First-principles data

DFT (PBEsol) run on cubic Lu2B (Fm-3m) finished: lowest optical phonon at the zone centre (negative if imaginary) = 131.9 cm⁻¹
r2SCAN meta-GGA run on In2B2AsBi3 (C2) finished: density of states within about 0.2 eV of the Fermi level = 0.025 states/eV per atom
r2SCAN+D3(BJ) run on Cu2MoBr6 (R-3), +2.4% biaxial strain in the (0001) plane, other dimensions held finished: mean distance to the nearest neighbour = 2.380 Å, shortest distance from Mo to its first shell of neighbours = 2.578 Å, longest distance from Mo to its first shell of neighbours = 2.578 Å
r2SCAN meta-GGA run on monoclinic Y5Ge (C2/m) (remark: without LO-TO splitting) finished: highest zone-center phonon frequency = 217 cm-1